Simulation summary

We ran hybrid DFT (HSE06) on AuIn5 in P4/mmm (remark: without LO-TO splitting) and found that its maximum zone-center phonon frequency (no LO-TO splitting) is 108 cm-1.